Relaxed structures from a DFT study of these cases:
- an O vacancy with added F near the interface of Al2O3 on 4H-SiC(0001)
- an O vacancy near the interface of Al2O3 on 4H-SiC(0001)

They can include metastable forms and reference structures, such as a clean host or a free molecule. Learned potentials proposed many of the starting structures, and made any amorphous part.

A periodic cell (Al50C75FH4O80Si75, charge +1), relaxed in r2SCAN:
285
Lattice="11.0974 0 0 -0.4268 11.0892 0 0.2194 0.2714 24.2736" pbc="T T T"
C 8.17 0.783 0.123
C 10.318 3.064 0.221
C 7.306 3.731 0.213
C 4.273 4.423 0.174
C 6.477 6.641 0.224
C 0.432 8.191 0.21
C 5.578 9.614 0.178
C 0.051 0.076 0.293
C 5.167 1.501 0.313
C 3.421 7.496 0.273
C 8.672 8.899 0.256
C 2.58 10.461 0.287
C 2.205 2.321 0.377
C 1.284 5.219 0.376
C 9.453 5.963 0.426
Si 6.478 0.25 0.802
Si 8.599 2.506 0.79
Si 5.6 3.254 0.839
Si 4.732 6.173 0.762
Si 6.885 8.385 0.785
Si 0.451 1.825 0.883
Si 7.723 5.434 0.9
Si 1.697 6.998 0.866
Si 3.916 9.19 0.897
Si 0.866 9.882 0.885
Si 8.993 10.668 0.853
Si 3.484 1.057 0.982
Si 2.631 4.039 1.001
Si 9.907 7.683 0.986
Si 10.698 4.724 1.052
C 6.465 0.28 2.724
C 8.596 2.505 2.726
C 5.598 3.252 2.749
C 4.731 6.208 2.705
C 6.903 8.422 2.71
C 3.469 1.042 2.827
C 0.488 1.788 2.78
C 2.614 4.008 2.849
C 7.728 5.454 2.788
C 1.747 6.95 2.775
C 9.878 7.689 2.841
C 3.886 9.186 2.774
C 0.91 9.909 2.777
C 9.02 10.651 2.754
C 10.714 4.724 2.883
Si 1.752 0.542 3.417
Si 9.866 1.287 3.391
Si 6.889 2.012 3.361
Si 3.91 2.773 3.433
Si 8.993 4.218 3.43
Si 6.015 4.979 3.384
Si 3.044 5.742 3.414
Si 8.157 7.186 3.402
Si 5.183 7.93 3.353
Si 2.183 8.674 3.407
Si 10.296 9.424 3.415
Si 7.313 10.145 3.372
Si 4.34 10.893 3.408
Si 0.907 3.494 3.46
Si 0.057 6.461 3.459
C 1.76 0.538 5.31
C 9.872 1.284 5.296
C 6.884 2.014 5.276
C 3.904 2.76 5.319
C 0.913 3.492 5.339
C 9.009 4.229 5.319
C 6.022 4.979 5.288
C 3.046 5.725 5.312
C 0.059 6.454 5.338
C 8.161 7.192 5.297
C 5.178 7.93 5.268
C 2.188 8.669 5.304
C 10.3 9.421 5.305
C 7.312 10.144 5.277
C 4.327 10.889 5.299
Si 6.462 0.287 5.903
Si 3.471 1.031 5.923
Si 0.482 1.767 5.939
Si 8.584 2.507 5.922
Si 5.615 3.254 5.916
Si 2.623 3.994 5.939
Si 10.722 4.725 5.946
Si 7.731 5.469 5.921
Si 4.753 6.212 5.922
Si 1.766 6.947 5.944
Si 9.869 7.692 5.926
Si 6.882 8.421 5.909
Si 3.898 9.159 5.913
Si 0.911 9.9 5.93
Si 9.016 10.646 5.913
C 6.455 0.281 7.799
C 3.473 1.029 7.816
C 0.489 1.763 7.831
C 8.583 2.508 7.817
C 5.62 3.256 7.812
C 2.626 3.986 7.83
C 10.726 4.722 7.834
C 7.744 5.473 7.808
C 4.757 6.208 7.819
C 1.766 6.936 7.832
C 9.872 7.694 7.807
C 6.881 8.417 7.802
C 3.893 9.157 7.814
C 0.915 9.89 7.819
C 9.018 10.645 7.803
Si 8.159 0.779 8.416
Si 5.184 1.529 8.412
Si 10.294 2.991 8.446
Si 4.336 4.482 8.444
Si 9.448 5.975 8.447
Si 8.586 8.918 8.435
Si 5.602 9.635 8.428
Si 2.616 10.396 8.449
Si 10.733 11.119 8.439
Si 2.201 2.261 8.455
Si 7.323 3.766 8.453
Si 1.341 5.21 8.461
Si 6.468 6.692 8.455
Si 3.471 7.431 8.455
Si 0.48 8.163 8.454
C 8.137 0.774 10.324
C 5.192 1.534 10.31
C 10.28 2.976 10.339
C 4.341 4.469 10.347
C 9.468 5.992 10.322
C 6.476 6.687 10.349
C 8.579 8.927 10.318
C 5.591 9.626 10.341
C 10.735 11.104 10.329
C 2.215 2.26 10.38
C 7.333 3.789 10.373
C 1.345 5.19 10.367
C 3.464 7.424 10.36
C 0.488 8.148 10.354
C 2.615 10.403 10.362
Si 6.43 0.26 10.815
Si 0.483 1.747 10.92
Si 8.558 2.502 10.91
Si 5.642 3.263 10.928
Si 10.709 4.724 10.947
Si 9.008 10.641 10.91
Si 3.499 1.035 10.962
Si 2.637 3.989 10.96
Si 7.803 5.531 11.04
Si 4.774 6.204 10.957
Si 1.756 6.905 10.973
Si 9.862 7.715 10.974
Si 6.887 8.402 10.991
Si 3.88 9.143 10.95
Si 0.909 9.863 10.963
H 0.507 1.698 12.396
H 4.74 6.177 12.449
F 6.199 0.199 12.524
O 10.631 4.706 12.535
O 9.043 10.753 12.545
O 3.709 1.099 12.649
O 8.398 2.427 12.567
O 5.635 3.179 12.607
O 2.79 4.008 12.646
O 1.815 6.856 12.643
O 9.732 7.914 12.629
O 6.901 8.291 12.593
O 3.786 9.24 12.599
O 0.878 9.669 12.612
O 8.036 5.689 12.68
Al 4.065 10.741 13.53
Al 4.033 2.946 13.592
Al 8.105 7.455 13.571
Al 9.535 1.108 13.728
Al 9.388 4.237 13.677
Al 1.898 8.442 13.72
Al 10.122 9.471 13.707
Al 6.938 2.519 13.838
Al 2.538 5.439 13.942
O 10.297 2.687 14.13
O 10.453 11.169 14.399
O 7.898 1.063 14.565
O 7.782 3.859 14.626
O 8.654 8.954 14.621
O 2.655 10.132 14.6
O 5.175 2.015 14.658
O 3.943 4.437 14.743
O 2.828 7.106 14.748
O 2.029 1.719 14.844
O 0.403 8.764 14.803
Al 1.055 11.104 14.891
Al 0.69 2.837 15.047
O 1.258 4.581 14.974
O 9.777 5.342 15.059
O 5.116 10.477 15.07
O 7.592 6.862 15.241
Al 7.949 5.208 15.774
Al 6.652 11.205 15.761
Al 0.144 5.532 16.009
Al 3.817 9.628 16.084
Al 8.119 8.418 16.231
Al 4.734 1.439 16.263
Al 4.446 4.445 16.439
Al 2.824 7.194 16.511
O 10.947 2.42 16.619
Al 0.343 8.644 16.641
O 0.568 10.727 16.622
O 0.97 6.925 16.671
O 6.241 4.413 16.768
O 4.523 8.029 16.823
O 6.397 1.408 16.891
O 2.3 8.922 16.851
O 7.324 10.039 16.885
O 3.468 11.156 16.991
O 4.047 2.823 17.149
O 9.672 8.482 17.164
O 8.907 5.108 17.33
O 3.252 5.57 17.282
Al 0.222 1 17.597
Al 6.848 2.972 17.715
O 0.355 4.721 17.651
O 7.274 7.462 17.716
Al 10.042 3.596 17.758
Al 1.912 10.486 17.851
O 8.531 2.66 18.102
Al 5.613 7.795 18.22
O 1.855 1.14 18.37
Al 1.881 5.197 18.436
Al 8.645 6.524 18.376
O 9.639 11.23 18.537
Al 3.285 2.155 18.601
O 0.566 9.097 18.608
Al 7.103 10.332 18.683
O 5.524 9.503 18.883
Al 9.884 9.122 18.999
O 10.662 2.589 19.2
O 2.384 3.588 19.224
O 2.681 10.03 19.343
Al 9.14 1.471 19.406
O 6.152 3.478 19.364
O 9.823 7.274 19.44
O 7.362 0.833 19.544
O 4.603 1.203 19.468
O 5.345 6.477 19.522
O 8.159 9.311 19.61
O 1.685 6.465 19.692
Al 4.294 10.482 19.685
O 8.127 5.535 19.765
Al 1.769 8.445 19.832
Al 6.468 5.138 19.951
Al 1.016 2.849 20.119
Al 5.913 2.062 20.462
O 3.379 8.161 20.596
Al 9.43 6.301 20.933
O 10.19 9.729 20.924
O 1.518 1.374 21.038
Al 4.409 6.913 21.075
O 9.617 1.188 21.2
O 0.659 4.194 21.178
Al 1.498 5.824 21.437
Al 8.511 9.196 21.408
O 4.508 10.347 21.444
Al 11.152 0.275 21.49
O 1.354 9.106 21.519
O 4.417 2.562 21.601
O 3.413 5.481 21.603
O 11.019 6.852 21.746
O 8.276 7.409 21.718
O 7.201 2.347 21.792
O 6.441 5.155 21.785
O 5.724 7.894 21.857
O 9.243 4.698 22.015
Al 3.016 9.342 22.047
O 7.269 10.376 21.966
Al 2.981 1.444 22.131
Al 8.261 0.955 22.385
Al 7.652 3.965 22.521
Al -0.001 8.522 22.544
Al 5.755 9.613 22.486
Al 3.932 4.071 22.616
Al 6.877 6.795 22.571
Al 10.835 4.202 22.735
O 2.747 10.962 23.037
O 0.388 0.356 23.142
O 3.504 8.03 23.115
O 9.375 9.155 23.111
O 2.598 2.821 23.176
O 1.225 5.25 23.22
H 5.36 1.764 23.492
H 9.725 6.282 23.612

A periodic cell (Al50C75FH4O80Si75, charge +1), relaxed in r2SCAN:
285
Lattice="11.0974 0 0 -0.4268 11.0892 0 0.2194 0.2714 24.2736" pbc="T T T"
C 8.175 0.781 0.124
C 10.326 3.057 0.21
C 7.318 3.734 0.202
C 4.282 4.421 0.163
C 6.481 6.642 0.223
C 0.439 8.187 0.208
C 5.58 9.613 0.176
C 0.055 0.072 0.297
C 5.176 1.503 0.306
C 3.429 7.494 0.273
C 8.678 8.897 0.259
C 2.586 10.457 0.284
C 2.212 2.317 0.37
C 1.29 5.211 0.351
C 9.46 5.965 0.414
Si 6.483 0.251 0.795
Si 8.608 2.507 0.78
Si 5.612 3.258 0.827
Si 4.739 6.173 0.757
Si 6.89 8.387 0.78
Si 0.46 1.824 0.878
Si 7.733 5.437 0.889
Si 1.704 6.994 0.852
Si 3.922 9.191 0.894
Si 0.873 9.881 0.879
Si 8.999 10.669 0.851
Si 3.493 1.058 0.972
Si 2.639 4.039 0.985
Si 10.705 4.723 1.029
Si 9.915 7.683 0.983
C 6.477 0.294 2.715
C 8.61 2.52 2.714
C 5.613 3.268 2.735
C 4.743 6.221 2.696
C 6.916 8.436 2.702
C 9.032 10.664 2.748
C 3.482 1.057 2.816
C 0.501 1.802 2.771
C 2.626 4.024 2.833
C 7.743 5.469 2.776
C 1.758 6.961 2.762
C 9.891 7.702 2.835
C 3.898 9.199 2.768
C 0.923 9.92 2.77
C 10.728 4.738 2.865
Si 6.903 2.029 3.345
Si 5.197 7.946 3.341
Si 1.766 0.557 3.403
Si 9.879 1.302 3.378
Si 3.924 2.791 3.414
Si 0.92 3.512 3.445
Si 9.009 4.236 3.414
Si 6.03 4.997 3.37
Si 3.056 5.759 3.399
Si 0.071 6.474 3.446
Si 8.171 7.202 3.392
Si 2.195 8.687 3.396
Si 10.31 9.438 3.405
Si 7.327 10.161 3.36
Si 4.354 10.909 3.394
C 1.777 0.566 5.295
C 9.888 1.311 5.279
C 6.903 2.044 5.256
C 3.921 2.794 5.298
C 0.929 3.522 5.324
C 9.028 4.259 5.303
C 6.042 5.011 5.272
C 3.061 5.757 5.296
C 0.077 6.481 5.327
C 8.181 7.221 5.287
C 5.199 7.958 5.253
C 2.207 8.697 5.293
C 10.32 9.446 5.294
C 7.332 10.172 5.263
C 4.346 10.917 5.282
Si 6.483 0.319 5.88
Si 3.491 1.065 5.895
Si 0.497 1.796 5.917
Si 8.603 2.539 5.901
Si 5.635 3.288 5.893
Si 2.64 4.03 5.915
Si 10.739 4.755 5.934
Si 7.752 5.5 5.906
Si 4.771 6.244 5.902
Si 1.782 6.979 5.934
Si 9.89 7.721 5.916
Si 6.902 8.452 5.893
Si 3.921 9.188 5.894
Si 0.93 9.93 5.914
Si 9.037 10.674 5.895
C 6.484 0.326 7.769
C 3.498 1.081 7.781
C 0.505 1.804 7.806
C 8.608 2.551 7.791
C 5.645 3.303 7.785
C 2.644 4.038 7.802
C 10.746 4.765 7.824
C 7.77 5.516 7.793
C 4.777 6.251 7.796
C 1.783 6.982 7.828
C 9.899 7.735 7.802
C 6.907 8.458 7.783
C 3.925 9.197 7.793
C 0.943 9.934 7.808
C 9.046 10.681 7.784
Si 8.19 0.823 8.387
Si 5.217 1.577 8.373
Si 2.216 2.317 8.405
Si 10.314 3.034 8.428
Si 7.351 3.808 8.43
Si 4.357 4.527 8.417
Si 9.472 6.02 8.443
Si 6.488 6.734 8.43
Si 3.494 7.473 8.437
Si 8.609 8.957 8.419
Si 5.637 9.687 8.407
Si 2.655 10.446 8.402
Si -0.34 11.164 8.42
Si 1.358 5.255 8.451
Si 0.502 8.215 8.452
C 8.181 0.825 10.272
C 5.234 1.597 10.26
C 2.225 2.336 10.309
C 10.304 3.026 10.321
C 4.362 4.522 10.319
C 9.492 6.05 10.327
C 6.494 6.734 10.315
C 3.486 7.476 10.342
C 8.602 8.971 10.302
C 5.64 9.694 10.314
C 2.676 10.477 10.303
C -0.33 11.155 10.325
C 7.368 3.835 10.35
C 1.36 5.25 10.364
C 0.511 8.226 10.381
Si 6.481 0.335 10.825
Si 3.533 1.145 10.837
Si 0.514 1.809 10.897
Si 8.586 2.537 10.893
Si 5.672 3.318 10.886
Si 2.658 4.047 10.933
Si 10.721 4.769 10.949
Si 4.796 6.253 10.935
Si 3.948 9.195 10.905
Si 0.981 9.948 10.907
Si 9.026 10.684 10.878
Si 7.814 5.579 11.016
Si 1.775 6.967 10.967
Si 9.873 7.777 10.987
Si 6.902 8.448 10.965
H 0.571 1.757 12.373
H 4.765 6.22 12.425
F 6.425 0.445 12.453
O 3.589 1.211 12.543
O 10.609 4.715 12.535
O 3.859 9.295 12.536
O 9.023 10.76 12.522
O 8.422 2.427 12.552
O 5.662 3.23 12.555
O 2.812 4.038 12.626
O 1.75 6.9 12.636
O 9.722 7.989 12.649
O 6.887 8.302 12.56
O 1.256 9.911 12.589
O 7.998 5.732 12.657
Al 2.931 10.639 13.095
Al 4.137 3.02 13.548
Al 7.985 7.393 13.582
Al 9.464 1.118 13.723
Al 9.39 4.178 13.683
Al 6.906 2.448 13.829
Al 1.763 8.283 13.845
Al 9.832 9.483 13.778
Al 2.507 5.344 13.99
O 10.302 2.644 14.112
O 10.254 11.101 14.484
O 7.893 1.046 14.605
O 5.22 2.102 14.641
O 7.772 3.82 14.589
O 3.945 4.441 14.732
O 8.445 8.915 14.654
O 2.54 9.996 14.685
O 2.732 7.014 14.777
O 0.275 8.829 14.779
O 1.874 1.484 14.861
O 1.243 4.466 15.003
Al 0.826 10.919 15.016
Al 0.657 2.718 15.078
O 9.765 5.287 15.056
O 7.541 6.783 15.253
O 5.078 10.645 15.459
Al 7.919 5.136 15.779
Al 6.701 11.205 15.866
Al 0.114 5.44 16.031
Al 3.772 9.658 16.147
Al 4.813 1.246 16.16
Al 8.024 8.354 16.284
Al 4.45 4.353 16.428
Al 2.789 7.151 16.547
O 10.87 2.363 16.635
O 0.901 6.883 16.619
Al 0.265 8.576 16.707
O 0.41 10.628 16.73
O 6.248 4.396 16.775
O 4.455 7.998 16.849
O 6.433 1.428 16.949
O 2.226 8.874 16.878
O 4.061 2.713 17.047
O 7.376 10.012 16.961
O 3.299 11.185 17.074
O 9.604 8.371 17.185
O 8.916 5.078 17.329
O 3.234 5.503 17.263
Al 11.218 0.979 17.685
Al 6.827 2.966 17.748
O 0.36 4.658 17.676
O 7.217 7.41 17.727
Al 10.021 3.562 17.796
Al 1.814 10.429 17.908
O 8.506 2.672 18.203
Al 5.562 7.762 18.235
O 1.758 1.085 18.427
Al 1.913 5.088 18.447
Al 8.635 6.505 18.368
Al 3.289 2.003 18.464
O 0.514 9.021 18.649
O 9.542 11.171 18.593
Al 7.09 10.296 18.734
O 5.493 9.473 18.883
Al 9.835 9.081 19.053
O 10.677 2.493 19.19
O 2.429 3.48 19.168
O 6.116 3.458 19.382
O 2.638 9.972 19.371
O 4.58 1.156 19.471
Al 9.093 1.445 19.462
O 5.316 6.446 19.533
O 9.806 7.235 19.456
O 7.328 0.794 19.603
O 1.693 6.392 19.671
O 8.109 9.233 19.658
Al 4.258 10.449 19.678
O 8.105 5.515 19.76
Al 1.741 8.381 19.855
Al 6.447 5.114 19.956
Al 1.066 2.752 20.074
Al 5.891 2.024 20.462
O 3.346 8.107 20.616
Al 9.422 6.261 20.934
O 10.163 9.704 20.927
O 1.524 1.313 21.055
O 0.697 4.114 21.147
Al 4.403 6.883 21.089
O 9.611 1.169 21.231
Al 1.507 5.763 21.415
Al 8.496 9.158 21.443
O 4.492 10.306 21.436
Al 11.145 0.242 21.504
O 1.333 9.082 21.531
O 4.427 2.523 21.614
O 3.417 5.441 21.599
O 11.033 6.814 21.729
O 7.197 2.329 21.796
O 6.44 5.134 21.791
O 8.291 7.367 21.753
O 5.727 7.869 21.851
O 9.264 4.653 21.992
Al 3 9.319 22.043
O 7.263 10.349 21.991
Al 2.987 1.418 22.126
Al 8.246 0.936 22.396
Al 7.661 3.943 22.51
Al 5.739 9.588 22.485
Al 3.946 4.04 22.61
Al 6.873 6.769 22.575
Al -0.002 8.475 22.551
Al 10.859 4.142 22.703
O 2.751 10.942 23.037
O 3.521 8.023 23.115
O 9.382 9.141 23.118
O 0.39 0.354 23.15
O 2.604 2.803 23.168
O 1.23 5.217 23.197
H 5.37 1.765 23.485
H 9.734 6.279 23.6

A periodic cell (Al50C75FH4O80Si75, net moment 1 μB), relaxed in r2SCAN:
285
Lattice="11.0974 0 0 -0.4268 11.0892 0 0.2194 0.2714 24.2736" pbc="T T T"
C 8.177 0.791 0.132
C 0.466 8.232 0.145
C 10.339 3.11 0.236
C 7.316 3.74 0.23
C 4.286 4.454 0.159
C 6.486 6.667 0.184
C 5.6 9.622 0.232
C 0.037 0.134 0.297
C 5.18 1.519 0.305
C 2.222 2.349 0.346
C 3.474 7.552 0.299
C 8.686 8.919 0.27
C 1.307 5.267 0.389
C 9.469 5.992 0.424
C 2.64 10.413 0.527
Si 4.755 6.2 0.75
Si 6.489 0.265 0.804
Si 8.618 2.521 0.789
Si 5.605 3.272 0.831
Si 1.73 7.046 0.841
Si 6.904 8.406 0.796
Si 0.887 9.929 0.841
Si 3.491 1.062 0.944
Si 0.469 1.868 0.883
Si 7.735 5.457 0.877
Si 9.002 10.692 0.878
Si 2.647 4.065 0.988
Si 9.934 7.715 0.961
Si 3.961 9.21 0.994
Si 10.717 4.76 1.059
C 6.469 0.313 2.737
C 8.608 2.533 2.731
C 5.603 3.282 2.749
C 4.745 6.239 2.705
C 6.916 8.441 2.728
C 3.477 1.085 2.824
C 0.499 1.825 2.787
C 2.624 4.043 2.844
C 7.737 5.486 2.777
C 1.765 6.998 2.763
C 9.9 7.722 2.829
C 0.898 9.944 2.772
C 9.016 10.676 2.777
C 10.726 4.763 2.891
C 3.917 9.209 2.856
Si 1.762 0.576 3.409
Si 9.875 1.316 3.391
Si 6.896 2.044 3.357
Si 3.915 2.805 3.432
Si 9.002 4.251 3.421
Si 6.024 5.008 3.377
Si 3.054 5.779 3.402
Si 8.176 7.214 3.394
Si 5.202 7.952 3.381
Si 2.187 8.719 3.412
Si 10.301 9.456 3.417
Si 7.314 10.174 3.379
Si 4.345 10.936 3.422
Si 0.918 3.53 3.459
Si 0.074 6.5 3.45
C 1.764 0.574 5.314
C 9.874 1.32 5.3
C 6.888 2.054 5.277
C 3.905 2.799 5.327
C 0.916 3.53 5.342
C 9.011 4.268 5.317
C 6.026 5.015 5.288
C 3.047 5.766 5.307
C 0.064 6.493 5.336
C 8.171 7.225 5.296
C 5.186 7.96 5.293
C 2.184 8.709 5.314
C 10.304 9.455 5.315
C 7.312 10.18 5.287
C 4.329 10.933 5.316
Si 6.465 0.331 5.902
Si 3.471 1.068 5.934
Si 0.483 1.802 5.936
Si 8.587 2.547 5.917
Si 5.617 3.291 5.917
Si 2.625 4.037 5.937
Si 10.724 4.764 5.942
Si 7.733 5.505 5.919
Si 4.754 6.245 5.923
Si 1.766 6.986 5.944
Si 9.875 7.728 5.927
Si 6.891 8.455 5.905
Si 3.896 9.2 5.915
Si 0.914 9.94 5.941
Si 9.02 10.682 5.912
C 6.458 0.329 7.798
C 3.467 1.068 7.831
C 0.483 1.801 7.826
C 8.582 2.554 7.814
C 5.62 3.297 7.818
C 2.621 4.035 7.827
C 10.719 4.764 7.834
C 7.737 5.516 7.814
C 4.749 6.246 7.82
C 1.756 6.977 7.835
C 9.869 7.732 7.815
C 6.885 8.459 7.796
C 3.885 9.2 7.822
C 0.918 9.932 7.839
C 9.022 10.683 7.809
Si 8.169 0.826 8.407
Si 5.177 1.573 8.418
Si 2.191 2.311 8.448
Si 10.292 3.031 8.443
Si 4.331 4.519 8.448
Si 6.455 6.74 8.44
Si 8.586 8.959 8.43
Si 5.6 9.681 8.394
Si 7.323 3.806 8.461
Si 1.33 5.251 8.468
Si 9.441 6.013 8.451
Si 3.459 7.469 8.451
Si 0.475 8.207 8.465
Si 2.612 10.44 8.49
Si 10.737 11.16 8.453
C 8.153 0.823 10.311
C 5.192 1.577 10.318
C 2.195 2.32 10.334
C 10.275 3.015 10.333
C 9.444 6.031 10.332
C 6.447 6.757 10.34
C 3.441 7.465 10.346
C 8.57 8.969 10.33
C 5.592 9.682 10.296
C 7.337 3.838 10.39
C 4.339 4.508 10.351
C 1.318 5.235 10.379
C 0.467 8.193 10.366
C 2.613 10.45 10.439
C 10.737 11.143 10.351
Si 6.444 0.32 10.735
Si 0.492 1.799 10.914
Si 8.569 2.546 10.934
Si 5.648 3.302 10.944
Si 6.872 8.467 10.911
Si 3.887 9.178 10.946
Si 9.015 10.689 10.923
Si 3.476 1.13 11.02
Si 2.622 4.033 10.964
Si 10.677 4.754 10.958
Si 7.762 5.6 11.036
Si 4.743 6.247 10.95
Si 1.735 6.95 10.982
Si 9.847 7.742 10.979
Si 0.898 9.893 11.023
H 0.524 1.762 12.39
H 4.74 6.236 12.441
O 10.509 4.701 12.543
F 5.962 11.214 12.5
O 3.566 1.433 12.598
O 8.452 2.417 12.593
O 5.694 3.21 12.609
O 2.788 4.086 12.633
O 7.834 5.907 12.642
O 1.774 6.898 12.635
O 9.652 7.928 12.633
O 6.796 8.523 12.632
O 4.086 9.109 12.573
O 9.02 10.747 12.561
O 0.81 9.635 12.663
Al 5.55 9.615 13.325
Al 4.071 2.876 13.539
Al 8.088 7.448 13.61
Al 9.58 1.029 13.781
Al 9.477 4.072 13.787
Al 1.793 8.327 13.827
Al 10.119 9.399 13.762
Al 6.935 2.479 13.865
Al 2.561 5.333 13.989
O 10.384 2.579 14.197
O 10.51 11.077 14.42
O 7.933 1.012 14.598
O 7.821 3.835 14.589
O 8.564 8.956 14.64
O 2.569 9.823 14.602
O 5.257 2.005 14.653
O 3.945 4.337 14.749
O 2.803 6.973 14.761
O 0.269 8.504 14.831
Al 1.174 11.003 14.843
O 2.092 1.617 14.966
O 1.261 4.492 14.991
O 5.434 10.08 15.015
O 9.783 5.273 15.092
Al 0.767 2.74 15.15
O 7.58 6.834 15.26
Al 7.9 5.159 15.779
Al 6.719 11.153 15.841
Al 3.833 9.501 15.911
Al 0.158 5.485 16.005
Al 4.675 1.414 16.198
Al 8.093 8.391 16.312
Al 4.454 4.365 16.442
Al 2.901 7.114 16.527
O 0.629 10.564 16.578
O 11.001 2.34 16.691
O 6.248 4.309 16.699
O 1.039 6.815 16.735
O 4.583 7.937 16.697
Al 0.378 8.545 16.677
O 3.536 11.026 16.82
O 6.328 1.298 16.87
O 2.364 8.805 16.912
O 7.459 10.055 16.971
O 4.047 2.758 17.176
O 9.687 8.41 17.169
O 8.805 5.056 17.339
O 3.276 5.485 17.271
Al 0.303 0.843 17.51
Al 6.837 2.855 17.647
O 0.28 4.666 17.615
Al 9.96 3.552 17.735
O 7.215 7.491 17.784
Al 2.023 10.408 17.795
O 8.517 2.492 17.898
O 1.929 1.039 18.264
Al 5.412 7.757 18.305
Al 1.82 5.195 18.352
Al 8.547 6.459 18.406
Al 3.24 2.139 18.636
O 0.603 8.952 18.59
O 9.756 11.26 18.565
Al 7.154 10.277 18.75
O 5.569 9.527 18.887
Al 9.954 8.966 18.991
O 2.276 3.576 19.148
O 10.41 2.803 19.323
O 6.219 3.342 19.31
Al 9.153 1.438 19.378
O 5.523 6.199 19.423
O 9.768 7.196 19.439
O 2.646 10.005 19.391
O 7.371 0.805 19.545
O 4.568 1.136 19.505
O 3.751 7.81 19.482
O 1.618 6.399 19.64
Al 1.984 8.267 19.606
O 8.327 9.378 19.693
Al 4.279 10.404 19.722
O 8.204 5.382 19.791
Al 6.567 4.941 19.971
Al 0.835 3.059 20.079
Al 5.935 1.983 20.435
Al 4.433 6.806 20.726
O 1.313 1.611 20.922
Al 9.383 6.228 20.946
O 9.565 1.006 21.15
O 10.462 9.635 21.093
O 0.649 4.349 21.199
Al 1.466 5.997 21.433
O 1.76 8.361 21.448
Al 11.216 0.324 21.51
O 4.366 2.664 21.499
Al 8.549 9.172 21.485
O 4.417 10.144 21.468
O 3.397 5.592 21.565
O 8.217 7.372 21.688
O 5.617 7.729 21.725
O 7.18 2.26 21.812
O 6.46 5.027 21.792
O 10.893 6.801 21.779
Al 2.839 1.611 21.907
O 7.18 10.241 22.011
O 9.225 4.647 22.065
Al 2.864 9.54 22.237
O 2.111 11.066 22.322
Al 8.248 0.836 22.38
Al 0.05 8.466 22.433
Al 6.811 6.714 22.506
Al 7.665 3.873 22.551
Al 3.924 4.15 22.569
Al 5.618 9.407 22.553
Al 10.857 4.282 22.755
O 2.599 2.876 23.147
O 9.367 9.116 23.137
O 11.136 0.564 23.181
O 1.254 5.338 23.234
O 3.751 8.364 23.207
H 5.365 1.781 23.483
H 9.74 6.313 23.61
